Calculated properties

Task: estimate the DD-PBE0 on HSE06 geometries result for N at the O position adjacent to N at the O position in monoclinic hafnium dioxide (charge -1, spin 1/2, on the O site with 4 Hf at a mean 2.20 Å and the O site with 4 Hf at a mean 2.20 Å, about Ci symmetry, nucleus: Hf with 6 O at 2.06 to 2.27 Å and 1 N at 2.23 Å, 2.23 Å from the atom with the most spin, mean of 2 alike) (remark: this charge is never the stable one; the isotropic part lacks core polarization).
Answer: ¹⁷⁷Hf isotropic hyperfine parameter a<sub>iso</sub> 19.6 MHz and ¹⁷⁷Hf anisotropic hyperfine parameter b (A∥ = a + 2b) 3.39 MHz

Task: estimate the r2SCAN on HSE06 geometries result for N at the O position adjacent to an interstitial H atom in hafnium orthosilicate (space group I4<sub>1</sub>/amd) (charge -1, spin 1/2, about C1 symmetry, nucleus: Hf with 8 O at 2.18 to 2.31 Å, with the most spin) (remark: hardly checked against measurements for such a metal; this charge is never the stable one; the orbital term is left out, and may be large; the isotropic part lacks core polarization).
Answer: ¹⁷⁷Hf isotropic hyperfine parameter a<sub>iso</sub> -115 MHz and ¹⁷⁷Hf anisotropic hyperfine parameter b (A∥ = a + 2b) -12.9 MHz

Q: What does r2SCAN on HSE06 geometries give for N at the O position in hafnium zirconate (space group Pc) (polar orthorhombic phase, Hf and Zr in alternate (001) planes, charge 0, spin 1/2, on the O site with 2 Hf and 1 Zr at a mean 2.11 Å, about C1 symmetry, nucleus: Hf with 1 N at 2.10 Å and 6 O at 2.11 to 2.24 Å, 2.1 Å from the atom with the most spin) (remark: this charge is never the stable one; the isotropic part lacks core polarization)?
A: The ¹⁷⁷Hf isotropic hyperfine parameter a<sub>iso</sub> is -29.6 MHz and the ¹⁷⁷Hf anisotropic hyperfine parameter b (A∥ = a + 2b) is 0.61 MHz.